TPSS run on Ru6GeSi5 (Pmmm), neutral Ru vacancy (14-fold site), 24-atom cell finished: density of electronic states g(E) within roughly 0.4 eV on either side of the Fermi level = 0.277 states/eV per atom